Simulation summary

| Compound | Case | Functional | Remark | Mean length of the stretching bonds [Å] |
|---|---|---|---|---|
| SiO₂(101) (α-cristobalite, 4.9 NH₂/nm²) | band of the Si-N stretch of NH2 bonded to Hf and Si (2 modes per cell) at the reacting site after the step N-H* + HfCl4 → N-HfCl3* + HCl, 1.6 nm² supercell | rev-vdW-DF2 | one of several forms of this termination; the product may have lower forms | 1.752 |